Computed values

Within DFT (r2SCAN), monoclinic Er<sub>3</sub>S<sub>6</sub>Sm (No. 11) is found to have a rms displacement at 298 K (S, a) of 0.085 Å, a rms displacement at 298 K (S, b) of 0.086 Å and a rms displacement at 298 K (S, c) of 0.084 Å.
monoclinic KLaP<sub>2</sub>S<sub>6</sub> (No. 14) (300 K) was studied in DFT (r2SCAN), where its lattice thermal conductivity equals 1.1 W/(m K), its isotopically pure lattice thermal conductivity equals 1.1 W/(m K), its lattice thermal conductivity in 100 nm grains equals 0.86 W/(m K), its lattice thermal diffusivity equals 0.77 mm²/s, its isochoric heat capacity equals 1.44 MJ/(m³ K) and its heat capacity weighted anharmonic linewidth percent of frequency equals 2.5.
Within r2SCAN+U, triclinic FeO<sub>6</sub>Sc<sub>2</sub>V (No. 1) is found to have a mean on site force constant (Fe) of 159 N/m, a mean on site force constant (Sc) of 239 N/m, a mean on site force constant (V) of 361 N/m and a mean on site force constant (O) of 193 N/m.
rhombohedral ordered Mg<sub>0.2</sub>Cd<sub>0.8</sub>S (No. 160) was studied in r2SCAN+rVV10 and r2SCAN, where its largest shear thickness coupling k2 equals 5.9 %, its largest clamped film e31f equals 0.39 C/m² and its largest harvesting figure equals 2.0 GPa.
Within DFT (r2SCAN), orthorhombic BPd<sub>2</sub> (No. 58) is found to have a mean phonon frequency (Pd) of 139 cm-1 and a mean phonon frequency (B) of 508 cm-1.
Within r2SCAN+U, KV(HPO3)2 (Cmc21) is found to have a vibrational free energy (50 K) of 115 meV/atom, a vibrational free energy (100 K) of 113 meV/atom, a vibrational free energy (200 K) of 104 meV/atom, a vibrational free energy (298 K) of 90 meV/atom, a vibrational free energy (600 K) of 16 meV/atom and a vibrational free energy (1000 K) of -130 meV/atom.
Within r2SCAN and r2SCAN+rVV10, rhombohedral As<sub>2</sub>SSe<sub>2</sub> (No. 166) is found to have a static dielectric constant of 345.
Within DFT (r2SCAN), rhombohedral Al<sub>4</sub>As<sub>4</sub>CdS (No. 160) (remark: signs depend on the cell's orientation) is found to have a second-harmonic coefficient (d33) of -31.6 pm/V, a second-harmonic coefficient (d22) of 20.2 pm/V and a second-harmonic coefficient (d31) of 15.3 pm/V.
The Se 3d core level of Zn4Te3Se (P-43m) (reference: 2H-NbSe2, in space group 194) was studied in DFT (r2SCAN), where its binding energy from the valence band top equals 53.87 eV, its binding energy shift equals 0.77 eV, its initial state part of the shift equals 0.14 eV and its screening part of the shift equals 0.63 eV.
Electrons in Ga3AlSb4 (P-43m) was studied in HSE06 + SOC, where its Seebeck coefficient at 300 K (doping 1e+18 per cm³) equals -376 μV/K, its Seebeck coefficient at 300 K (doping 1e+19 per cm³) equals -190 μV/K, its Seebeck coefficient at 300 K (doping 1e+20 per cm³) equals -63 μV/K and its Seebeck coefficient at 300 K (doping 1e+21 per cm³) equals -33 μV/K.
Within DFT (r2SCAN), B2 RhY (No. 221) is found to have a plasma energy of 4.6 eV, a root mean square Fermi speed of 0.59 ×10⁶ m/s, a coupling weighted logarithmic mean phonon energy of 11 meV, a coupling weighted root mean square phonon energy of 15 meV, a lambda times mean square phonon energy of 23 meV² and a phonon energy below which half of lambda lies of 12 meV.
Within HSE06 + SOC, CB electrons in tetragonal BeSe<sub>2</sub>Zn (No. 122) is found to have a Seebeck coefficient at 300 K (doping 1e+18 per cm³) of -408 μV/K, a Seebeck coefficient at 300 K (doping 1e+19 per cm³) of -219 μV/K, a Seebeck coefficient at 300 K (doping 1e+20 per cm³) of -80 μV/K and a Seebeck coefficient at 300 K (doping 1e+21 per cm³) of -33 μV/K.